compound	space group	system	functional	remark	result
Ta2HfSe6	#12	-	PET-OMAD-S (machine-learned potential)	doubtful: it includes the strain energy of another functional's geometry	formation energy -0.97 eV/atom
LaAu2Zn2	I4/mmm	(100) surface, 4.1 Å film	GGA-PBEsol	-	work function 3.87 eV
Ga2In5CdAs6Sb2	#8	widely separated impurity pair	MACE-MPA-0 (machine-learned potential)	-	pairwise interaction energy ΔE_int (positive = repulsive) 0.134 eV
ZrO2	#12	neutral V(Zr) (site 2 of 2), 36 atoms per supercell	SCAN+rVV10	-	total magnetization of the cell 4 Bohr magnetons; largest single-site spin moment (m_max) 0.710 Bohr magnetons
NiAs-type NbS	P63/mmc	(11-20) surface, 6.5 Å film	MACE-MPA-0 (machine-learned potential)	-	surface energy 0.95 J m-2
Al4In3As4Sb3	#1	neutral Sb(In) (next to 4 Sb), 42-site supercell, all Δμ = 0 relative to the elemental phases	DFT-LDA	doubtful: it includes the strain energy of another functional's geometry	formation energy E_f 1.38 eV
Zn3SrBa2O6	#5	-	GGA-PBEsol	-	average high-frequency dielectric constant 4.191; static refractive index n(0) averaged over directions 2.047
AlAg2TeSe4	#1	-	r²SCAN+SOC	-	density of states within about 0.4 eV of the Fermi energy 0.356 states/eV per atom
Hg4CdSe3Te2	#44	-	GGA-PBEsol	without LO-TO splitting	highest Γ-point phonon frequency 169 cm^-1
GaAuAg2F6	#12	neutral Cu(i), 30-site supercell, all Δμ = 0 relative to the elemental phases	r²SCAN+D3(BJ)	-	formation energy E_f 1.25 eV
ZnNiPtHf	#119	(100) slab, 7.9 Å slab	HSEsol	doubtful: it includes the strain energy of another functional's geometry	surface energy 2.15 J m-2
Ti3Ga	Pmmn	-	GGA-PBEsol	-	formation energy -0.35 eV/atom
TaTlF6	#225	Hf(Ta), 1 out of 4	HSE06 hybrid DFT	doubtful: the moment doesn't fit the electron count, so bands are partly filled on this k-mesh	calculated max. energy gap near E_F 4.730 eV; calculated energy of the lowest unoccupied state relative to the highest occupied state 0.000 eV; total magnetization of the cell 0.750 Bohr magnetons; largest single-site spin moment (m_max) 0.152 Bohr magnetons
AlIn4P5	#119	(100) slab, 4.1 Å slab	r2SCAN meta-GGA	-	electron affinity 3.55 eV
TiCu9In2	C2/m	-	r2SCAN meta-GGA	-	lattice parameter a 8.429 angstrom; unit cell dimension b 4.866 angstrom; lattice parameter c 8.527 angstrom
HfSbTe	#71	(100) slab, 3.8 Å slab	r2SCAN meta-GGA	-	surface energy 0.81 J m-2